First-principles data

PBEsol+DMFT gives FeIn₂ (No. 70) (remark: not the ground state) a maximum long-time d-shell magnetic moment in the paramagnetic phase of 1.411 μ_B and a largest unscreened (instantaneous) d-shell local moment of 2.175 μ_B.
PBEsol+DMFT predicts that NbMoCdC (No. 164) has a maximum long-time d-shell magnetic moment in the paramagnetic phase of 0.141 μ_B, a largest unscreened (instantaneous) d-shell local moment of 1.761 μ_B and a quasiparticle mass enhancement of 1.111.
PBEsol+DMFT predicts that FePtNi14 (Amm2) (-2.25% biaxial strain in the (100) plane) has a maximum long-time d-shell magnetic moment in the paramagnetic phase of 2.467 μ_B and a largest unscreened (instantaneous) d-shell local moment of 2.729 μ_B.
PBEsol+DMFT predicts that Mn₃STe₂ (No. 44) (remark: not the ground state) has a maximum long-time d-shell magnetic moment in the paramagnetic phase of 4.816 μ_B and a largest unscreened (instantaneous) d-shell local moment of 4.835 μ_B.
PBEsol+DMFT predicts that Co₄FeVS₈ (No. 160) has a maximum long-time d-shell magnetic moment in the paramagnetic phase of 0.831 μ_B, a largest unscreened (instantaneous) d-shell local moment of 1.876 μ_B and a quasiparticle mass enhancement of 1.700.
PBEsol+DMFT predicts that NiCo (No. 51) (at 9 GPa) has a maximum long-time d-shell magnetic moment in the paramagnetic phase of 0.930 μ_B, a largest unscreened (instantaneous) d-shell local moment of 1.634 μ_B and a quasiparticle mass enhancement of 2.290.
PBEsol+DMFT predicts that Fe₂Co₃PdNi₂ (No. 65) has a maximum long-time d-shell magnetic moment in the paramagnetic phase of 2.386 μ_B and a largest unscreened (instantaneous) d-shell local moment of 2.672 μ_B.
PBEsol+DMFT gives MnCoNiAu₆ (No. 8) a maximum long-time d-shell magnetic moment in the paramagnetic phase of 3.939 μ_B and a largest unscreened (instantaneous) d-shell local moment of 4.023 μ_B.